Computed values

Within DFT-PBEsol, a lithium-on-copper substitution in Y₃Cu₄Si₄ [C2/m] (1/12 substitution) is found to have a N(E) within ~0.4 eV of EF of 0.249 states/eV per atom.

Zr₃O [P6₃22] was studied in SevenNet-0 (machine-learned potential), where its E_form equals -1.38 eV/atom.

W₂Mo₂Si₆GeC₉ [R3m] (middle pair) was studied in DFT-r2SCAN, where its unit cell dimension a equals 6.254 Å, its c-axis lattice parameter equals 42.63 Å and its shortest Ge–Ge distance equals 4.617 Å.

Within DFT-PBEsol, a neutral aluminum vacancy defect (12-fold site) in CoAl₆Si₂ [P31m] (27-atom cell, chemical potentials of the pure elements) is found to have an E_f of 1.66 eV.

A sulfur-on-fluorine substitution in Cs₂NaAlF₆ [Fm-3m] (1/24 substitution) was studied in PBEsol+SOC, where its total magnetic moment per cell equals 0.999 μ_B, its largest atomic spin magnetic moment equals 0.500 μ_B and its largest magnitude of the atomic orbital moment μL equals 0.100 μ_B.

The (110) surface of Mn₂ZnGa [Fm-3m] (t_film = 6.2 Å) was studied in DFT-HSE06, where its computed energy gap equals 0.00 eV.

The (11-20) surface of GaAlP2 [R-3m] (5.8 Å film) was studied in DFT-PBEsol, where its CBM depth below vacuum equals 4.85 eV.

Within WC, the (001) surface of PdAg₂ [I4/mmm] (t_film = 11.8 Å) is found to have a N(E) within ~0.2 eV of EF of 0.366 states/eV per atom.

Within PET-MAD-S 1.6 (machine-learned potential), a neutral tin vacancy defect (site 3 of 3) in Ba₂Ir₃AgSn₄ [P-4m2] (30-atom cell, chemical potentials of the pure elements) is found to have an E_f of 1.64 eV.

The (100) surface of NiSi [Pmmn] (t_film = 8.8 Å) was studied in DFT-r2SCAN, where its surface formation energy equals 1.63 J/m².

Within DFT-r2SCAN, NaBa3SbO6 [R-3c] is found to have a unit cell dimension a of 10.28 Å and a c-axis lattice parameter of 11.96 Å.

Within HISS, the (101) surface of Pd₂Au₂Al [I4/mmm] (t_film = 8.6 Å) is found to have a N(E) within ~0.2 eV of EF of 0.241 states/eV per atom.

Within TASK, the (001) surface of beta-OsP₄ (t_film = 18.7 Å) is found to have a CBM depth below vacuum of 4.21 eV.

A neutral scandium vacancy defect (next to 4 Co, 6 Sc and 4 Zn) in Sc₃CoZn₂ [P4/mmm] (24-atom cell, chemical potentials of the pure elements) was studied in DFT-HSE06 (remark: doubtful: it includes the strain energy of another functional's geometry), where its E_f equals 2.91 eV.

Within PBEsol+D3, the (010) surface of ordered In₀.₂Ga₀.₈As₀.₈Sb₀.₂ [Imm2] (t_film = 8.3 Å) (remark: doubtful: it includes the strain energy of another functional's geometry) is found to have a surface formation energy of 0.78 J/m².

Within SevenNet-0 (machine-learned potential), the (11-20) surface of Ru₂PtNi [R3m] (t_film = 5.3 Å) is found to have a surface formation energy of 2.39 J/m².

Within DFT-PBEsol, the (100) surface of LaGa₂Al₄ [Cmmm] (t_film = 4.2 Å) is found to have a WF of 4.08 eV.

Within vdW-DF3-opt1, Cs₂Sr₄BiSbO₁₀ [C2/m] (remark: doubtful) is found to have a directional harmonic mean hole mass ⟨1/mh*⟩⁻¹ of 2.429 m_0.

Within DFT-PBEsol, a neutral Pd vacancy in PdCuZn2 [P4/mmm] (32-atom cell) is found to have a N(E) within ~0.4 eV of EF of 0.314 states/eV per atom.

Within DFT-PBEsol, In substituting for Hg in Cu2HgSiSeTe3 [Cm] (1 in 4) is found to have a substitution energy E_sub of 0.19 eV.

An arsenic-on-silicon substitution (next to 4 Co and 6 Si) in MoRuCoSi₃ [R3m] (1/18 substitution) was studied in DFT-r2SCAN, where its unit cell dimension a equals 3.906 Å, its c-axis lattice parameter equals 39.73 Å, its average bond length at the dopant site (10 nearest neighbors) equals 2.620 Å and its relative change in mean atomic volume equals 0.668 %.

Within optPBE-vdW, Ta₃Mo [Pmma] (remark: doubtful: it includes the strain energy of another functional's geometry) is found to have an E_form of -0.09 eV/atom.

Within DFT-HSE06, the (001) surface of CaNiIn₂ [Cmcm] (t_film = 11.3 Å) is found to have a N(E) within ~0.2 eV of EF of 0.530 states/eV per atom.

Within DFT-PBEsol, Mo₄Cr₃ [I4/mmm] is found to have a cell volume per atom of 13.6 A^3/atom.

Y₂PtPd₅ [Pbam] was studied in DFT-PBEsol, where its N(E) within ~0.4 eV of EF equals 0.623 states/eV per atom.

Within DFT-r2SCAN, the (100) surface of Mg₇In₂Ga₂ [C2/m] (t_film = 3.4 Å) (remark: doubtful: it includes the strain energy of another functional's geometry) is found to have a surface formation energy of 0.83 J/m².

ordered SiSe₀.₇₅S₀.₂₅ [C2] was studied in vdW-DF2, where its cell volume per atom equals 27.8 A^3/atom.

tetragonal scheelite BiVO₄ [I4₁/a] was studied in TPSS, where its computed energy gap equals 2.22 eV.

Within r2SCAN+D3(BJ), a cadmium-on-gallium substitution (14-fold site) in YRh₄CuGa₂ [P4/mmm] (1/8 substitution) is found to have a N(E) within ~0.4 eV of EF of 0.527 states/eV per atom.

Within PET-MAD-S 1.6 (machine-learned potential), ordered Cd₀.₂₅Hg₀.₇₅S₀.₅Te₀.₅ [Amm2] is found to have a cell volume per atom of 30.5 A^3/atom.

Within r2SCAN+D3(BJ), a tellurium-on-selenium substitution (site 1 of 2) in CuSe₂Br [P2₁/c] (1/16 substitution) is found to have a unit cell dimension a of 7.883 Å, a cell parameter along the b axis of 4.828 Å, a c-axis lattice parameter of 11.88 Å, an average bond length at the dopant site (3 nearest neighbors) of 2.564 Å and a relative change in mean atomic volume of 0.868 %.

A 2D sheet of ZrSSe [Pmn2₁] (2L) was studied in r2SCAN+D3(BJ)-ATM, where its effective mass of electrons equals 0.71 m_0.